Calculated properties

crystal  space group  method  remark  E_form [eV/atom]  experimental value
BaGeO2S  P4/mmm  PBE+D3  -  -1.5  -
hafnium titanium nitride HfTi₂N₃  P-3m1  TPSS  doubtful: it includes the strain energy of another functional's geometry  -1.8  -
cadmium gallium arsenide CdGa₂As₂  Cmmm  LDA  -  0.1  -
SnSi₅N₈  Pm  PBEsol  -  -0.9  -
SnGeS₂  P4/mmm  PBEsol  -  -0.3  -
Ta2SiGe  Immm  AM05  -  -0.2  -
TiHgO₂Cl₂  Pmm2  LDA  doubtful: it includes the strain energy of another functional's geometry  -1.8  -
Mo₂S₃Se  Cm  optB86b-vdW  doubtful: it includes the strain energy of another functional's geometry  -1.0  -
Pd₂Ir₂Si₃Ge  Pm  LDA  doubtful: it includes the strain energy of another functional's geometry  -0.6  -
tin carbide  P-6m2  MACE-MPA-0 (machine-learned potential)  -  1.5  -
AuCu3-type lanthanum tristannide  -  PBEsol+D3  -  -0.7  formation enthalpy = -60.25 kcal/mol (AuCu3 type, 298 K, DTA)
Cu₄CdMgSi₂Se₈  Pm  PET-OMat-S+D3(BJ) (machine-learned potential)  -  -0.4  -
scheelite-type silver pertechnetate  -  RPBE  doubtful: it includes the strain energy of another functional's geometry  -1.0  -
gallium oxide Ga₄O  P-43m  rev-vdW-DF2  -  -0.3  -
In4NPAs2  Cm  PET-OMat-S (machine-learned potential)  -  -0.1  -
TaNbN2  Pmc21  revPBE  doubtful: it includes the strain energy of another functional's geometry  -0.9  -